Computed values

| Compound | Case | Theory | Remark | Electric field across the film thickness (negative when opposing the polarisation) [MV/cm] |
|---|---|---|---|---|
| a shorted capacitor of wurtzite Al0.67Sc0.33N (0001) between Al-ended RhAl(001) electrodes | 8 cation planes thick, ordered alloy with zigzag chains of the rarer cation, CsCl-type RhAl strained to fit the film, abrupt single-domain model | RPBE on r2SCAN+rVV10 geometries | not checked against measurements; the electrode is strained by up to 5.3% | 5.9 |
| wurtzite GaN(0001) sandwiched between short-circuited Re(0001) electrodes | 8 cation planes thick, hcp Re strained to fit the film, abrupt single-domain model | PBEsol on r2SCAN+rVV10 geometries | not checked against measurements; a band edge may be pinned at the Fermi level | 4.8 |
| short-circuited TaC(111)/wz-Al0.67Sc0.33N(0001)/TaC(111) heterostructure with each electrode terminated by its Ta plane | 8-cation-layer film, minority cations ordered in zigzag chains, NaCl-type TaC electrodes strained to the film's lattice, monodomain, sharp interfaces | PBEsol in Quantum ESPRESSO on r2SCAN+rVV10 geometries | not checked against measurements; carriers spilled into the film in r2SCAN+rVV10, so barriers and fields reflect a pinned band edge, not the interface | -6.4 |
| a shorted capacitor of wurtzite AlN (0001) between W-ended WN(0001) electrodes | 8 cation planes thick, NiAs-type WN strained to fit the film, abrupt single-domain model | TASK on r2SCAN+rVV10 geometries | not checked against measurements | 4.4 |
| short-circuited Pt/PbZr0.5Ti0.5O3/Pt heterostructure (tetragonal P4mm film, all layers (001)-oriented) | 17 cation planes thick, ending in (Zr,Ti)O2, ordered alloy, fcc Pt strained to fit the film, abrupt single-domain model | TASK on r2SCAN+rVV10 geometries | not checked against measurements | -1.5 |
| short-circuited CoSi2(001)/Hf0.5Zr0.5O2(001)/CoSi2(001) capacitor with a ferroelectric Pca2_1 film and Si-terminated electrodes | 8 cation planes thick, ordered alloy, fluorite-type CoSi2 strained to fit the film, abrupt single-domain model, polarization counted from cubic fluorite, with 1 O removed for each outermost cation at its top interface, polarized toward the top interface | PBEsol on r2SCAN+rVV10 geometries | not checked against measurements; the electrode is strained by up to 5.1% | -4.1 |
| shorted metal-ferroelectric-metal structure of Pca2_1 Hf0.5Zr0.5O2(111) with Ru(0001) as top and bottom electrodes | 6 cation planes thick, ordered alloy, hcp Ru strained to fit the film, abrupt single-domain model, polarization counted from cubic fluorite, with 1/2 O removed for each outermost cation at its top interface, polarized away from the top interface | TASK on r2SCAN+rVV10 geometries | not checked against measurements | 2.9 |
| a shorted capacitor of tetragonal (P4mm) PbTiO3 (001) between Pt(001) electrodes | 17 cation planes thick, ending in PbO, at -3% biaxial strain, fcc Pt strained to fit the film, abrupt single-domain model | LDA on r2SCAN+rVV10 geometries | not checked against measurements; a band edge may be pinned at the Fermi level | -2.0 |
| tetragonal (P4mm) PbTiO3(001) sandwiched between RuO2-terminated SrRuO3(001) electrodes under short-circuit conditions | 17 cation planes thick, ending in PbO, cubic perovskite SrRuO3 strained to fit the film, abrupt single-domain model, with Ba in place of all the outermost cations at its top interface, polarized away from the top interface | RPBE on r2SCAN+rVV10 geometries | not checked against measurements; sensitive to spin; a band edge is near the Fermi level in r2SCAN+rVV10, so carriers may spill into the film | -4.1 |
| a shorted capacitor of wurtzite Al0.67Sc0.33N (0001) between Al(111) electrodes | 8 cation planes thick, ordered alloy with zigzag chains of the rarer cation, fcc Al strained to fit the film, abrupt single-domain model, with 1 N removed and 1 O added for each outermost cation at its top interface, polarized away from the top interface | PBEsol on r2SCAN+rVV10 geometries | not checked against measurements | 2.6 |
| a shorted capacitor of wurtzite Al0.67Sc0.33N (0001) between W(110) electrodes | 8 cation planes thick, ordered alloy with zigzag chains of the rarer cation, bcc W strained to fit the film, abrupt single-domain model | RPBE on r2SCAN+rVV10 geometries | not checked against measurements | 2.8 |
| short-circuited V/PbTiO3/V heterostructure (tetragonal P4mm film, all layers (001)-oriented) | 16 cation planes thick, ending in TiO2 below and PbO above, bcc V strained to fit the film, abrupt single-domain model, polarized away from the top interface | r2SCAN+rVV10 | not checked against measurements; the electrode is strained by up to 7.9%; sensitive to the k-mesh; carriers spilled into the film in r2SCAN+rVV10, so barriers and fields reflect a pinned band edge, not the interface | -0.9 |